## BeHgMnSe3 (Imm2)
PET-OMat-S (machine-learned potential) results
remark: not the ground state
heat of formation: -0.41 eV per atom

## cubic gold copper antimonide (AuCu4Sb) (F-43m, #216)
r²SCAN+SOC results
volume per atom: 14.3 Å³ per atom